r2SCAN+rVV10 run on NH on Ru(0001)-(1×1)-H with H in fcc hollow sites, adsorbed as the whole molecule, 0.99 per square nanometre (remark: at best metastable, as a reacted form is lower in r2SCAN+rVV10; a bond of the surface opens) finished: shortest bond from adsorbate N to surface Ru = 2.00 Å, largest-magnitude change in N-H bond length on adsorption (signed) = -0.025 Å
rev-vdW-DF2 run on Sn(NMe2)4 adsorbed on bare RuAl(110), adsorbed as the whole molecule, 1.00 per square nanometre (remark: partly dissociated, with a bond stretched by over 18%; at best metastable, as a reacted form is lower in r2SCAN+rVV10) finished: shortest bond from adsorbate N to surface Ru = 2.13 Å